Computed values

ωB97M-V/SMD//B3LYP-D4 gives Si-N bond scission by aqueous NH3 in Si(NHSiH3)2F-NHSiH3 (a model cluster for Si3N4) (3 additional explicit H₂O, etchant at 1 mol L⁻¹, alternative pathway (associative) rather than the lowest found) (remark: this method missed its lab check; ωB97M-V's Si-N barriers are far below those from measured etch rates) a Gibbs free energy of activation ΔG‡ at 25 °C for the greatest climb from the reactants or any previously reached minimum of 75.8 kJ/mol. r2SCAN-D4/SMD//B3LYP-D4 predicts that Si-N scission by HF with H3O⁺ (aqueous, H-rich nitride or polysilazane cluster model SiH2(NH2)-NHSiH3) (extra explicit H2O: 3, etchant: 1 mol/L, preassociated, mechanism: associative, path: alternative to lowest found) (remark: this method missed its lab check; rough, as a constrained structure stands in for a saddle; ωB97M-V's Si-N barriers are far below those from measured etch rates) has a Gibbs free energy of activation ΔG‡ at 25 °C for the greatest climb from the reactants or any previously reached minimum of 16.0 kJ/mol.